Simulation summary

We ran ωB97M-V/C-PCM//B3LYP-D4 on the hydrolysis of Si(NHSiH3)(OSiH3)(OH)-OSiH3 (a SiON cluster model) at the Si-O bond by liquid water (associative pathway in pure water, 3 extra explicit H2O) (remark: this method missed its lab check; in ωB97M-V/SMD it lies below a neighboring minimum, so is no barrier from that side) and found that its Gibbs energy of the first transition state relative to the separated reactants (Si-O forms, 25 °C) is 49.4 kJ/mol, its Gibbs energy of the second transition state relative to the separated reactants (H transfer, 25 °C) is 84.7 kJ/mol, its Gibbs energy of the third transition state relative to the separated reactants (H transfer, 25 °C) is 82.2 kJ/mol and its Gibbs energy of the fourth transition state relative to the separated reactants (Si-O breaks, 25 °C) is 73.3 kJ/mol.